Computed values

According to r2SCAN+rVV10 with HSE06 band edges, a GeSb2Te4 (0001) (R-3m)/ZrO2 (101) (P4_2/nmc) stack (remark: this method missed its lab check) has a conduction offset (film less substrate) of -1.98 eV.
At the r2SCAN level, Zr6IrPt (I4/mmm, #139) shows a field gradient Vzz (Ir) of -20.0 ×10²¹ V/m², a field gradient's asymmetry (Ir) of 0.00, a quadrupole coupling size (Ir) of 394 MHz, a highest NQR line (Ir) of 197 MHz, a field gradient Vzz (Pt) of -18.2 ×10²¹ V/m² and a field gradient's asymmetry (Pt) of 0.00.
At the r2SCAN shifted to the HSE06 gap level, KCoCrSe3 (P21/m) shows a direct absorption at 589 nm of 6.6 per μm.
At the r2SCAN level, the 193Ir Mössbauer spectrum of Fe3RhIr (Cmcm, #63) shows a quadrupole splitting (Ir) of 0.23 mm/s, a field gradient Vzz (Ir) of 1.50 ×10²¹ V/m² and a field gradient's asymmetry (Ir) of 0.08.